| formula | symmetry | theory | result |
|---|---|---|---|
| AlGa2BAs4 | #111 | HSE06 | cell volume per atom 20.3 Å3/atom |
| ZnAg2SiS2Te2 | #42 | MACE-MPA-0 (machine-learned potential) | Debye temperature derived from elastic moduli 172.7 K |